| formula | symmetry | case | experiment | functional | remark | work function [eV] |
|---|---|---|---|---|---|---|
| MgAg | R-3m | (10-10) surface, 4.3 Å film | - | DFT-PBE | - | 3.79 |
| In | Im-3m | (001) surface, 5.6 Å film | In (I4/mmm): work function 4.09 eV (polycrystal, photoelectric effect) | DFT-r2SCAN | doubtful | 4.19 |
| (010) VTaO₄ surface | Cmmm | 6.7 Å film | - | DFT-PBE | - | 4.67 |
| (100) PtNiSi₂ surface | Pmn2₁ | 3.5 Å film | - | DFT-PBEsol | - | 4.72 |
| (001) δ-hafnium nitride surface | - | 6.7 Å film | HfN (Fm-3m): work function 3.7 eV | DFT-PBE | - | 2.11 |
| (100) TaNbN₂ surface | Imm2 | 4.4 Å film | - | DFT (LDA) | - | 4.23 |
| (111) AuBi₂ surface | Fm3̄m | 16.4 Å film | - | r²SCAN+D4 | - | 4.17 |
| NdLaTe₆ | - | sheet | - | DFT-r2SCAN | - | 5.25 |